Computed values

NbW6 (C2/m), (110) surface, 13.2 Å film
functional: GGA-PBE
density of states N(E) averaged over approximately EF ± 0.2 eV: 0.625 states/eV per atom